Simulation summary

| Compound | Symmetry | Functional | Calculated least direct gap [eV] |
|---|---|---|---|
| tetragonal Be2CuInTe4 | I-42m, no. 121 | HSE | 2.05 |
| tetragonal LaN2PaSe | P4mm, no. 99 | r²SCAN | 2.38 |